We ran r2SCAN+rVV10 on lithium borocarbide (LiBC) in P6_3/mmc and found that its r2SCAN-BTE phonon thermal conductivity at 300 K, maximised over all directions is 133.19 W m⁻¹ K⁻¹.
When anti-CdI2-type Ti2O in P-3m1 is calculated with r2SCAN with the coupling to phonons, the Sommerfeld coefficient γ (r2SCAN, SOC-corrected where applicable) is 2.72 mJ/(mol K²).
When Y3InO6 in R-3 is calculated with r²SCAN (remark: without LO-TO splitting), the highest-frequency Γ mode without LO–TO splitting is 614 cm⁻¹.
When BaCa2P2 in P-3m1 is calculated with r²SCAN, the mass per unit volume is 3.01 g/cc, the decomposition energy (negative if stable) is -39 meV/atom and the cohesion energy is 3.96 eV atom⁻¹.
We ran r²SCAN on LiNbO3-type zinc metastannate in R3c and found that its mean longitudinal optical phonon energy ħω_LO is 63 meV, its high-frequency relative permittivity used in polaron modelling is 4.33 and its static dielectric constant ε0 in the Fröhlich polaron model is 15.7.
We ran r²SCAN on Ba2SrMoO6 in P2_1/c and found that its incompressibility is 111 GPa.
We ran r²SCAN on B1 niobium carbide and found that its spread of SC gap Δ(k) over the FS, r2SCAN is 28 %, its ξ0 (clean limit, r2SCAN) is 33 nm, its defect-free London length λL with the r2SCAN functional is 36 nm, its twice the first moment of the Eliashberg function α²F(ω) in r2SCAN is 1353 meV², its α²F-weighted log-average phonon energy from r2SCAN is 24.8 meV and its depairing critical current density in the clean limit is 230.17 MA/cm².
When La2NiP2 in P6_3/mmc is calculated with PBEsol, the shear modulus is 48 GPa and the Young's modulus of elasticity is 124 GPa.